Calculated properties

2H-NbSe2 | r²SCAN+D3(BJ) | formation energy per atom -0.99 eV/atom
Bi1 Sb1 Se4 Sn1 (R3m), two-dimensional crystal, 2 layers thick | vdW-DF-cx (remark: doubtful) | electron affinity 5.14 eV
ordered YSc0.5In0.5N2 (R3m), In_Y⁰ center (site 1 of 2), 32-atom simulation cell, with respect to the elemental phases | SevenNet-0 (machine-learned potential) | formation energy E_f 3.75 eV
Ge1 Si5 W3 (Fmm2) | r²SCAN | N(E) within ~0.4 eV of EF 0.114 states/eV per atom
V3CN2 (P-3m1) | DFT-LDA | N(E) within ~0.2 eV of EF 0.685 states/eV per atom
ordered Cd0.2Hg0.2Zn0.6S (R3m) | Stillinger-Weber (force field) (remark: without LO-TO splitting) | highest-frequency Γ mode without LO–TO splitting 456 cm⁻¹
ordered In0.5Ga0.5P0.5As0.5 (R3m), V_Ga⁰ center, 28-site supercell | GGA-PBE | calculated largest energy gap near the Fermi level 0.398 eV | calculated E_LUMO − E_HOMO 0.000 eV
CdHgZn2S4 (R3m) | LAK | calculated largest energy gap near the Fermi level 1.538 eV | calculated E_LUMO − E_HOMO 1.538 eV
C1 Ge3 Si4 (P3m1) | AM05 (remark: doubtful: it includes the strain energy of another functional's geometry) | alloy formation enthalpy from the P63mc parent compounds SiC and SiGe 331.8 meV/atom
TiV3Al2C2 (P3m1), neutral Al-on-Ti antisite, 32-atom cell, from the pure elements | SevenNet-l3i5 (machine-learned potential) | formation energy E_f 1.53 eV
HfVN2 (P-6m2), (11-20) surface, 7.3 Å film | GGA-PBEsol | WF 3.90 eV
SnGe3 (C2/m), (001) surface, 14.3 Å film, hydrogen-capped | GGA-PBEsol | calculated minimum direct band gap 0.221 eV
ordered InAl0.5Ga0.5MgO4 (Pm) | GGA-PBE | ρ_calc 5.059 g cm⁻³ | mean nearest-neighbor separation 1.976 Å | cell parameter a 5.806 Å | lattice parameter b 3.348 Å | unit cell dimension c 8.711 Å | angle β between the conventional lattice vectors a and c 102.9 deg
Ni6MoSi6 (P6/mmm) | MACE-MPA-0 (machine-learned potential) | average volume per atom 11.7 Å³ per atom
CSi7 (Amm2), neutral O interstitial, 32-atom cell, C-rich | r²SCAN | formation energy E_f -3.21 eV
α-Zr, (11-20) slab, film 11.1 angstroms in thickness | GGA-PBEsol | surface energy γ 1.83 J/m2; vs observed: Zr (α (hcp), P63/mmc): mean surface energy 1.9 J/m²